Calculated properties

We ran r2SCAN on In2SeS2 [I4_1md] and found that its formation enthalpy is -0.7 eV atom⁻¹. We ran HSE06 on cubic dimagnesium silicide and found that its calculated minimum direct band gap is 2.60 eV. Measurements on it find a smallest direct gap of 2.1 eV (fluorite, Γ15 to Γ1 transition, from optical spectra).